ωB97M-V//ωB97X-D3(BJ) run on gaseous ZrCl2(OH), name: dichloro(hydroxo)zirconium finished: cation relaxation energy (E_relaxed − E_neutral geometry) = -0.23 eV, ΔE_relax (anion, neutral geometry → anion geometry) = -0.10 eV
ωB97M-V//ωB97X-D3(BJ) run on gaseous Zr(OiPr)2, name: diisopropoxozirconium (remark: a ground state's spin is unsure; spin-contaminated) finished: cation relaxation energy (E_relaxed − E_neutral geometry) = -0.21 eV, ΔE_relax (anion, neutral geometry → anion geometry) = -0.37 eV
ωB97M-V//ωB97X-D3(BJ) run on gaseous SiHF2, name: difluorosilyl radical finished: cation relaxation energy (E_relaxed − E_neutral geometry) = -1.26 eV, ΔE_relax (anion, neutral geometry → anion geometry) = -0.63 eV
ωB97M-V//ωB97X-D3(BJ) run on gaseous AlMe3(py), name: trimethyl(pyridine)aluminium finished: cation relaxation energy (E_relaxed − E_neutral geometry) = -1.00 eV, ΔE_relax (anion, neutral geometry → anion geometry) = -0.32 eV
ωB97M-V//ωB97X-D3(BJ) run on gaseous BCl2Br, name: bromodichloroborane finished: cation relaxation energy (E_relaxed − E_neutral geometry) = -0.24 eV
ωB97M-V//ωB97X-D3(BJ) run on gaseous FeCpH, name: (cyclopentadienyl)hydridoiron finished: energy of the rearranged cation relative to the cation at the neutral geometry = -0.84 eV, ΔE_relax (anion, neutral geometry → anion geometry) = -0.01 eV
ωB97M-V//ωB97X-D3(BJ) run on gaseous nBu, name: butyl radical finished: energy of the rearranged cation relative to the cation at the neutral geometry = -1.23 eV
ωB97M-V//ωB97X-D3(BJ) run on gaseous Co(SiH3)(CO), name: carbonyl(silyl)cobalt (remark: spin-contaminated) finished: cation relaxation energy (E_relaxed − E_neutral geometry) = -1.20 eV, ΔE_relax (anion, neutral geometry → anion geometry) = -0.33 eV
ωB97M-V//ωB97X-D3(BJ) run on gaseous GeH(SiH3), name: hydrido(silyl)germanium finished: energy of the rearranged cation relative to the cation at the neutral geometry = -0.89 eV, ΔE_relax (anion, neutral geometry → anion geometry) = -0.11 eV
ωB97M-V//ωB97X-D3(BJ) run on gaseous In(vinyl)3, name: trivinylindium finished: cation relaxation energy (E_relaxed − E_neutral geometry) = -0.99 eV, ΔE_relax (anion, neutral geometry → anion geometry) = -0.40 eV
ωB97M-V//ωB97X-D3(BJ) run on gaseous ReO, name: rhenium monoxide (remark: a ground state's spin is unsure; lacks the spin-orbit correction) finished: cation relaxation energy (E_relaxed − E_neutral geometry) = -0.01 eV, ΔE_relax (anion, neutral geometry → anion geometry) = -0.09 eV
ωB97M-V//ωB97X-D3(BJ) run on gaseous BaF2, name: barium difluoride finished: cation relaxation energy (E_relaxed − E_neutral geometry) = -0.99 eV, ΔE_relax (anion, neutral geometry → anion geometry) = -0.06 eV
ωB97M-V//ωB97X-D3(BJ) run on gaseous SiH3(vinyl), name: vinylsilane finished: cation relaxation energy (E_relaxed − E_neutral geometry) = -0.49 eV
ωB97M-V//ωB97X-D3(BJ) run on gaseous SnCl(NMe2)2, name: chlorobis(dimethylamido)tin (remark: a ground state's spin is unsure; spin-contaminated) finished: cation relaxation energy (E_relaxed − E_neutral geometry) = -0.50 eV
ωB97M-V//ωB97X-D3(BJ) run on gaseous Si(iPr)3, name: triisopropylsilicon finished: cation relaxation energy (E_relaxed − E_neutral geometry) = -1.02 eV, ΔE_relax (anion, neutral geometry → anion geometry) = -0.54 eV
ωB97M-V//ωB97X-D3(BJ) run on gaseous C2H3F, name: fluoroethylene finished: cation relaxation energy (E_relaxed − E_neutral geometry) = -0.33 eV
ωB97M-V//ωB97X-D3(BJ) run on gaseous AsO2I, name: iododioxoarsenic finished: cation relaxation energy (E_relaxed − E_neutral geometry) = -0.25 eV, ΔE_relax (anion, neutral geometry → anion geometry) = -1.35 eV
ωB97M-V//ωB97X-D3(BJ) run on gaseous TiCl2(OMe)2, name: dichlorodimethoxotitanium finished: cation relaxation energy (E_relaxed − E_neutral geometry) = -0.70 eV, ΔE_relax (anion, neutral geometry → anion geometry) = -0.79 eV
ωB97M-V//ωB97X-D3(BJ) run on gaseous MoCl2(NH2), name: amidodichloromolybdenum finished: cation relaxation energy (E_relaxed − E_neutral geometry) = -0.38 eV, ΔE_relax (anion, neutral geometry → anion geometry) = -0.48 eV
ωB97M-V//ωB97X-D3(BJ) run on gaseous ReO2Cl, name: chlorodioxorhenium finished: cation relaxation energy (E_relaxed − E_neutral geometry) = -0.14 eV, ΔE_relax (anion, neutral geometry → anion geometry) = -0.25 eV
ωB97M-V//ωB97X-D3(BJ) run on gaseous SnMe(OMe)2, name: dimethoxo(methyl)tin finished: cation relaxation energy (E_relaxed − E_neutral geometry) = -1.02 eV, ΔE_relax (anion, neutral geometry → anion geometry) = -0.64 eV
ωB97M-V//ωB97X-D3(BJ) run on gaseous In(tBu)2, name: bis(tert-butyl)indium finished: cation relaxation energy (E_relaxed − E_neutral geometry) = -0.80 eV, ΔE_relax (anion, neutral geometry → anion geometry) = -0.35 eV
ωB97M-V//ωB97X-D3(BJ) run on gaseous AsO2(OH), name: hydroxodioxoarsenic finished: cation relaxation energy (E_relaxed − E_neutral geometry) = -0.55 eV, ΔE_relax (anion, neutral geometry → anion geometry) = -1.55 eV
ωB97M-V//ωB97X-D3(BJ) run on gaseous NbOBr, name: bromooxoniobium finished: cation relaxation energy (E_relaxed − E_neutral geometry) = -0.15 eV, ΔE_relax (anion, neutral geometry → anion geometry) = -0.18 eV
ωB97M-V//ωB97X-D3(BJ) run on gaseous InMe2F, name: fluorodimethylindium finished: cation relaxation energy (E_relaxed − E_neutral geometry) = -0.86 eV
ωB97M-V//ωB97X-D3(BJ) run on gaseous AlMe(iPr), name: isopropyl(methyl)aluminium finished: cation relaxation energy (E_relaxed − E_neutral geometry) = -0.82 eV, ΔE_relax (anion, neutral geometry → anion geometry) = -0.27 eV
ωB97M-V//ωB97X-D3(BJ) run on gaseous MgO, name: magnesium monoxide (remark: spin-contaminated) finished: cation relaxation energy (E_relaxed − E_neutral geometry) = -0.03 eV
ωB97M-V//ωB97X-D3(BJ) run on gaseous BH2Ph, name: phenylborane finished: cation relaxation energy (E_relaxed − E_neutral geometry) = -0.21 eV, ΔE_relax (anion, neutral geometry → anion geometry) = -0.05 eV
ωB97M-V//ωB97X-D3(BJ) run on gaseous TaOF2, name: difluorooxotantalum finished: cation relaxation energy (E_relaxed − E_neutral geometry) = -0.50 eV, ΔE_relax (anion, neutral geometry → anion geometry) = -0.02 eV
ωB97M-V//ωB97X-D3(BJ) run on gaseous YCl2, name: yttrium dichloride finished: cation relaxation energy (E_relaxed − E_neutral geometry) = -0.10 eV, ΔE_relax (anion, neutral geometry → anion geometry) = -0.16 eV
ωB97M-V//ωB97X-D3(BJ) run on gaseous CoCl2(PH3), name: dichloro(phosphine)cobalt (remark: a ground state's spin is unsure) finished: cation relaxation energy (E_relaxed − E_neutral geometry) = -0.25 eV
ωB97M-V//ωB97X-D3(BJ) run on gaseous GeCl3(NH2), name: aminotrichlorogermane finished: cation relaxation energy (E_relaxed − E_neutral geometry) = -0.87 eV